| Crystal | Symmetry | Theory | Elastic constant C44 [GPa] | Poisson's ratio (Hill average) | Vickers hardness (empirical estimate) [GPa] | Longitudinal speed of sound in a polycrystal [km/s] | Transverse speed of sound in a polycrystal [km/s] | Elastic Debye temperature [K] |
|---|---|---|---|---|---|---|---|---|
| ordered InP0.4As0.6 | I-4m2 | PET-OMat-S+D3(BJ) (machine-learned potential) | 36.91 | 0.295 | 4.121 | 4.236 | 2.285 | 252.0 |